Calculated properties

Zn7Ir2Ba3 [I4/mmm] | r²SCAN | bulk modulus: 49 GPa
Zr9O2N4 [P-3c1] | PBEsol | bulk modulus: 204 GPa
In2CuLiTe4 [I-4] | r2SCAN+rVV10 | bulk modulus: 38 GPa
y-yttrium pyrosilicate | r²SCAN | bulk modulus: 116 GPa; vs expt.: Y2Si2O7 (γ, P21/c): bulk modulus 112 GPa (ceramic)
FeSi-type AlPd | r²SCAN | bulk modulus: 166 GPa
ordered Mg0.75Zn0.25Te [I-42m] | r2SCAN+rVV10 | bulk modulus: 42 GPa
LuPt [Pnma] | r²SCAN | bulk modulus: 121 GPa
Ir2Ba5 [C2/c] | r²SCAN | bulk modulus: 21 GPa
Zr2S [Pnnm] | r²SCAN | bulk modulus: 136 GPa
Al3Hf5C [P63/mcm] | r²SCAN | bulk modulus: 124 GPa
ZrPtGe [Pnma] | r²SCAN | bulk modulus: 183 GPa
Ni8Fe3 [Cmmm] | r²SCAN | bulk modulus: 207 GPa
InZn2AgTe4 [I-4] | r2SCAN+rVV10 | bulk modulus: 49 GPa
InHgBa3 [Pmc21] | r2SCAN+rVV10 | bulk modulus: 19 GPa
Ni12Nd2P7 [P-6] | r²SCAN | bulk modulus: 176 GPa
FeHfP [Pnma] | r2SCAN+rVV10 | bulk modulus: 176 GPa
Cs2TaNiS4 [C2/c] | r2SCAN+rVV10 | bulk modulus: 22 GPa
GaFe2YC [Cmcm] | PBEsol | bulk modulus: 148 GPa
ZnSrGe [P63/mmc] | r²SCAN | bulk modulus: 51 GPa
beta-YAl3 [R-3m] | r²SCAN | bulk modulus: 76 GPa
Ga2Y [P6/mmm] | r²SCAN | bulk modulus: 82 GPa
TaSn3Cd4Cu8Te8Se8 [Imm2] | r2SCAN+rVV10 | bulk modulus: 57 GPa
NbLaN2 [R-3m] | r²SCAN | bulk modulus: 212 GPa
Zn2Pd6Li [P42/mnm] | r²SCAN | bulk modulus: 150 GPa